Computed values

adsorbed CH<sub>3</sub>OH splitting into adsorbed CH<sub>3</sub> and OH on tetragonal MoSi<sub>2</sub>(110) with Mo/Si termination | optB88-vdW//rev-vdW-DF2 (remark: the same calculation in rev-vdW-DF2 missed its lab check) | activation barrier relative to the adsorbed reactant: 1.54 eV | transition-state level on the energy profile, with the gas-phase reactant as zero: 0.64 eV
ordered Hf<sub>0.5</sub>Zr<sub>0.5</sub>O<sub>2</sub> [Pc, monoclinic], pair made of a substitutional Al impurity at the Hf site and a substitutional C impurity at the O site, polar orthorhombic phase, Hf and Zr in alternate (001) planes, charge 0, spin 1/2, on the O site with 2 Hf and 1 Zr at a mean 2.11 Å, about C1 symmetry, nucleus: O with 1 Hf at 2.03 Å and 2 Zr at 2.04 to 2.13 Å, 3.06 Å from the atom with the most spin | PBEsol on HSE06 geometries | ¹⁷O A<sub>iso</sub>: -9.87 MHz | anisotropic ¹⁷O hyperfine coupling constant b (A∥ = a + 2b): -2.06 MHz | eQV_zz/h at the ¹⁷O nucleus: -0.79 MHz | Voronoi spin population of the atom: 0.018 electrons
gas-phase ion-pair formation e⁻ + Cu(acac)(NMe3) → Cu(NMe3)⁺ + acac⁻ + e⁻, acac: acetylacetonato | r2SCAN-D4//ωB97X-D3(BJ) (remark: not checked against measurements) | 0 K thermochemical limit for the reaction: 7.18 eV
the gas-phase protolysis BF2CH3 + HF → BF3 + CH4 | transition-state theory with Eckart tunneling on r2SCAN-D4//ωB97X-D3(BJ) (remark: the same calculation in ωB97M-V missed its lab check on rates) | log₁₀[k<sub>∞</sub>(100 °C)/(cm³ molec⁻¹ s⁻¹)]: -25.7 | log₁₀[k<sub>∞</sub>(200 °C)/(cm³ molec⁻¹ s⁻¹)]: -23.3 | log₁₀[k<sub>∞</sub>(300 °C)/(cm³ molec⁻¹ s⁻¹)]: -21.6 | log₁₀[k<sub>∞</sub>(400 °C)/(cm³ molec⁻¹ s⁻¹)]: -20.4
clean Cu(111), band of the antisymmetric C-H stretch of CH3 bonded to N (2 modes per cell) at the reacting site after the step SiMe3(NMe2) → SiMe3* + NMe2*, simulation cell of 0.9 nm² | r2SCAN+rVV10 (remark: not checked against measurements; the product may have lower forms) | per-cell infrared absorption intensity for light polarized normal to the surface: 3.3 km/mol
reaction Ni(CH2CHCH2)* + H* → Ni* + CH3CHCH2* on Ni/Si-terminated NiSi(010) (axes b < a < c) | RPBE//rev-vdW-DF2 (remark: this method puts whole depositions too far uphill) | Δ<sub>r</sub>E for separately adsorbed species: -0.34 eV
zinc-blende AsGa, pair made of a substitutional O impurity at the As site and a substitutional Sn impurity at the Ga site, charge +1, spin 1/2, about C3v symmetry, nucleus: Ga with 4 As at 2.44 to 2.47 Å, 4.15 Å from the atom with the most spin, mean of 3 alike | PBEsol on HSE06 geometries (remark: this charge is never the stable one) | Voronoi spin population of the atom: 0.021 electrons
single W adatom on the Pd(100) surface | DFT (PBEsol) (remark: the adatom is metastable, as it's lower once it enters or rearranges the surface) | nearest Pd neighbor distance at the minimum-energy binding site: 2.34 Å | height above the topmost atom of the clean surface at the most stable adsorption site: 0.83 Å | net atomic charge from Bader analysis at the most stable site: 0.99 e | abs(μ<sub>spin</sub>) on the adatom (Hirshfeld, lowest site): 0.00 Bohr magnetons
bilayer of GaSe-type GaInS2 (S-Ga-In-S from the bottom) on HfSe2 in AbC CaaC stacking, stacking listed bottom to top, anions in uppercase, layers strained to a common in-plane lattice constant | r2SCAN+rVV10 (remark: not checked against measurements) | energy relative to AbC AbbA stacking: 78.28 meV per unit cell | interlayer separation measured between the facing planes of atoms: 3.776 Å | electrostatic potential offset between vacuum plateaus (top minus bottom): -283.5 mV
gas-to-solid reaction forming one TiSi<sub>2</sub>(s) from TiCl<sub>4</sub>(g) and 6 SiH<sub>2</sub>I<sub>2</sub>(g), with 4 SiClI<sub>3</sub>(g) and 6 H<sub>2</sub>(g) as by-products | CCSD(T) with measured sublimation enthalpies and rev-vdW-DF2's formation energy of the solid | enthalpy change of the reaction at 298 K: -0.92 eV
non-crystalline In–Ga–Zn oxide with [In]:[Ga]:[Zn] = 3:1:1, In atom (bonded to 6 O; 3.89 Å from the defect) at interstitial H (charge +1; as a hydroxyl; nearest metals In at 2.3 Å, In at 2.6 Å, In at 2.7 Å, In at 2.9 Å and In at 3.3 Å) | LAK on r2SCAN geometries (remark: such values missed their lab check, which had only other elements; a learned potential made the glass; includes a lasting rearrangement of the glass) | ¹¹⁵In NQCC (C_Q): -221 MHz
interstitial Cl in amorphous In-Ga-Zn oxide (In:Ga:Zn = 1:1:2), Fermi level at the conduction band minimum, against ½Cl2 | DD-PBE0 (remark: a learned potential made the glass; not checked against measurements) | site-to-site variation (standard deviation) of ΔH<sub>f</sub> for the defect with charge -1: 0.36 eV
Mo substituting for Si near the interface of amorphous SiO<sub>2</sub> on single-layer MoS<sub>2</sub>, a-SiO<sub>2</sub> side, 4.2 Å from interface 2, site with 4 O nearest neighbors | HSE06+D3(BJ) (remark: one site in one model; this method missed its lab check) | one third of the trace of the 95Mo hyperfine tensor A, atom with the most spin, charge state 0: 87.0 MHz
gas-phase oxidative addition Ru(acac)2(CO) + SiH2Cl2 → RuH(SiHCl2)(acac)2(CO), acac: acetylacetonate | ωB97X-D3(BJ) (remark: the bond is only partly broken in the product) | Δ<sub>r</sub>S(298 K, 1 bar): -175.8 J/(mol K) | zero-point energy correction to the reaction enthalpy: 8.1 kJ/mol
amorphous As2Se3, reaction As-Se + HF → As-F + H-Se of one molecule with one As-Se bond, at one 2.41 Å bond picked for a low transition state, with the attacked As bonded to 3 Se, and the leaving Se to 2 As at an angle of 89° to the bond | r2SCAN+rVV10 (remark: a learned potential made the glass) | ZPE correction to the energy of the reactant complex (relative to the isolated molecule and pristine glass): 0.05 eV | zero-point correction to E<sub>TS</sub>, with the free gas and the empty glass as reference: -0.07 eV | zero-point energy correction to the reaction energy (relative to the free gas and the empty glass): 0.00 eV
hafnon (HfO<sub>4</sub>Si), substitutional vanadium impurity at the Hf site, q = -2, S = 3/2, approximately C_2v symmetry | r2SCAN on HSE06 geometries | spin population summed over all Hf atoms: 0.03 electrons | spin population summed over all O atoms: 0.24 electrons | spin population summed over all Si atoms: 0.02 electrons | spin population summed over all V atoms: 2.70 electrons
theta-Al<sub>2</sub>O<sub>3</sub>, pair made of a substitutional Mg impurity at the Al site and a substitutional Si impurity at the Al site, charge +1, spin 1/2, on the Al site with 4 O at a mean 1.77 Å and the Al site with 6 O at a mean 1.93 Å, about C1 symmetry, nucleus: Mg with 6 O at 1.98 to 2.12 Å, part of the defect, 2.12 Å from the atom with the most spin | PBEsol on HSE06 geometries (remark: HSE06, which gave the structure, may spread the hole too far; the isotropic part lacks core polarization) | isotropic hyperfine constant a(²⁵Mg): 1.25 MHz | anisotropic ²⁵Mg hyperfine coupling constant b (A∥ = a + 2b): -0.12 MHz
bare β-Mo2N(001), ordered monolayer of the carboxylic acid C9H18O2 (R-COOH → RCOO* + ½ H2, R = octyl) | optB88-vdW on rev-vdW-DF2 geometries (remark: this kind of calculation missed its lab check; r2SCAN+rVV10's magnetism here may be an artefact) | molecular surface concentration (3.69 or 5.54, whichever has the lower energy per molecule): 5.54 molecules/nm²
(101) face of α-cristobalite (SiO<sub>2</sub>) bearing 4.9 single silanols (≡Si–OH) per square nanometre, reaction Ge-O-H* + GaMe3 → Ge-O-GaMe2* + CH4 (next cycle's ligand exchange; following O-H* + GeCl4 → O-GeCl3* + HCl and then O-GeCl3* + H2O → O-GeCl2(OH)* + HCl and then O-GeCl2(OH)* + H2O → O-GeCl(OH)2* + HCl and then O-GeCl(OH)2* + H2O → O-Ge(OH)3* + HCl; the grafted Ge is bonded to one O of the surface), simulation cell of area 1.63 nm² | rev-vdW-DF2//r2SCAN+rVV10 (remark: r2SCAN+rVV10 missed its lab check on barriers) | E<sub>act</sub> (adsorbed reactants → TS): 0.67 eV | transition state energy E<sub>TS</sub> referenced to the non-interacting reactants: -0.01 eV | activation barrier for the reverse reaction, starting from the adsorbed products: 1.45 eV | overall barrier for reaction and desorption, taken as the largest uphill energy difference from any earlier to any later state: 0.67 eV
gas-phase ligand exchange Ni(CH2CHCH2)Cp + SiF4 → NiCpF + SiF3CH2CHCH2 | ωB97X-D3(BJ) | reacting Ni-C bond length in reactant 1: 1.94 Å | first-reactant Mayer bond order for the Ni–C bond that undergoes reaction: 1.96 | Ni Hirshfeld charge (first reactant): 0.10 e | d(Si–F) of the reacting bond in the second reactant: 1.57 Å | MBO of the reacting Si–F bond in reactant 2: 1.20 | Hirshfeld charge of the silicon atom in the second reactant: 0.69 e
TaF<sub>5</sub> on NH-covered TiN(111) (θ = 1 ML NH, next-layer N sites), molecularly adsorbed at 1.08 per nm² | r2SCAN+rVV10 (remark: an idealized termination) | Bader net charge on the adsorbed molecule or its fragments: -0.26 e | ΔWF on adsorption: 2.37 eV
CaF2 [Fm-3m], Nb on Ca's site | DD-RSH-CAM (remark: less sure for a partly filled d or f shell; the host's gap may be too wide) | trap level E<sub>t</sub> − E<sub>v</sub> (-/0): 12.21 eV | trap depth E<sub>c</sub> − E<sub>t</sub> (-/0): 1.13 eV
fluorinated wurtzite ZnO(0001) (5.6 bridging F nm⁻²), etch step *ZnF + HCl(g) → *ZnF-Cl + H (on 1 F), where Cl is shared with Zn (HCl splitting its H-Cl bond), one Zn whose initial neighbour distances are O 1.93, O 1.93, O 1.94, F 2.07 Å, in a 1.08 nm² cell | rev-vdW-DF2//r2SCAN+rVV10 (remark: not checked against measurements; the polar slab has an unscreened field) | product energy relative to the separated reactants: -1.03 eV
non-crystalline In–Ga–Zn oxide with [In]:[Ga]:[Zn] = 2:1:3, In atom (bonded to 6 O; 3.97 Å from the defect) at an O vacancy holding one H (charge +1; as H on metal; the missing O was bonded to 2 In and 1 Ga; nearest metals In at 2.1 Å, In at 2.3 Å, Ga at 2.7 Å, Zn at 3.0 Å and Ga at 3.2 Å) | HSE06 on r2SCAN geometries (remark: such values missed their lab check, which had only other elements; a learned potential made the glass; includes a lasting rearrangement of the glass) | ¹¹⁵In NQCC (C_Q): 378 MHz
Ge dangling bond back-bonded to three Ge atoms near the SiO<sub>2</sub>/Ge(001) interface, 0.7 Å deep in Ge, measured from interface 1 | HSE06 hybrid DFT (remark: one site in one model) | total spin magnetization in charge state 0: 1 Bohr magnetons | length of the shortest bond formed by the Ge atom, with Ge, in the 0 charge state: 2.457 Å | IAO partial charge on Ge (charge state 0): 0.05 e | peak single-atom spin from Hirshfeld population analysis, on Ge, in the 0 charge state: 0.51 Bohr magnetons
glassy MgAl<sub>2</sub>O<sub>4</sub>, one N2 molecule, at one cell's bottleneck, in a ring of 3 Al, 2 Mg and 5 O atoms, centred 1.63 Å from the nearest atom of the undisturbed glass, closest contact N to O 2.28 Å | r2SCAN+rVV10 (remark: not checked against measurements; a learned potential made the glass; bonds of the glass change; a lower path may be missing; the gas is partly an ion, which semilocal DFT favours) | diffusion energy barrier ΔE<sub>diff</sub> (top of the easiest pathway through the glass, with the lowest-energy site as zero): 2.93 eV
otherwise saturated Cl/Si(001)-(2×1) surface, reaction B(CH3)3(g) → B(CH3)2* + CH3* (dissociative adsorption) at the two atoms of one dimer (bare Si and bare Si), simulation cell of area 2.36 nm² | transition-state theory on HSE06-D3(BJ)//r2SCAN+rVV10 (remark: r2SCAN+rVV10 missed its lab check on barriers) | lg(k/s⁻¹) for passage over the barrier from the adsorbed state at 800 °C: 10.1 | lg(k/s⁻¹) for passage over the barrier from the adsorbed state at 1000 °C: 10.2
rearranged form of amorphous InGaZnO4 with OH, then modified (added HCl: 3.4 per nm²), recoil ejection of ZnCl from the surface, kick along the outward normal to the group ZnCl as a whole, which has 2 Zn-O bonds to the surface and whose Zn lies 1.08 Å below the highest atom, 1.16 nm² cell at 0 K, one trajectory after a recoil of 5.227 eV, the departing fragment being the kicked atoms with any ligands that hung on them, less any that have broken away | r2SCAN molecular dynamics (remark: may be off, as the trajectory didn't conserve energy well; a learned potential made the glass) | total on-site magnetic moment of the departing fragment's atoms at 16.3 fs: 0.00 Bohr magnetons | total on-site magnetic moment of the departing fragment's atoms at 34.3 fs: 0.00 Bohr magnetons | total on-site magnetic moment of the departing fragment's atoms at 56.8 fs: 0.00 Bohr magnetons | total on-site magnetic moment of the departing fragment's atoms at 85.3 fs: 0.00 Bohr magnetons | total on-site magnetic moment of the departing fragment's atoms at 121.3 fs: 0.00 Bohr magnetons | total on-site magnetic moment of the departing fragment's atoms at 167.8 fs: 0.00 Bohr magnetons
SiH3 adsorbed on Si-terminated Mo3Si(110) precovered with 8.9 Si per nm², 1.35 nm² cell | rev-vdW-DF2 (remark: this method missed its lab check on clean surfaces) | formation energy with SiH<sub>4</sub>(g) and H<sub>2</sub>(g) as reference states: -0.74 eV | change in adsorption energy relative to the clean surface (positive = weaker binding): 0.44 eV
H<sub>2</sub>O* + Cl* → HCl* + OH* on Al/Cu-terminated η2-CuAl(001) (b < c < a setting) | rev-vdW-DF2 (remark: this method missed its lab check; a lower minimum lies just before the saddle) | activation barrier with respect to the separately adsorbed reactants: 1.01 eV
C<sub>2</sub>H<sub>4</sub>* → CH<sub>2</sub>CH* + H* step on a RuAl(110) slab | non-spin-polarized r2SCAN+rVV10//rev-vdW-DF2 in VASP (remark: the same calculation in rev-vdW-DF2 missed its lab check; these minima needn't be the lowest) | E<sub>TS</sub> − E<sub>min</sub>, with min the local minimum just before the transition state: 0.255 eV | E<sub>a</sub>,rev from the local minimum directly following the TS: 0.576 eV
second transition state in the aqueous cleavage of the Sc-N bond of ScF2(H2O)-NHSc(OH)2(H2O) (a cluster model of ScN) by H2O2 (keeping its O-O bond), 3 further explicit waters, etchant at 1 mol/L, a path on which the metal first binds the new group; at this point: Sc-N breaks and H transfer | B3LYP-D4/C-PCM | Sc(central)–N(leaving) bond length: 2.836 Å | magnitude of the imaginary wavenumber: 250 1/cm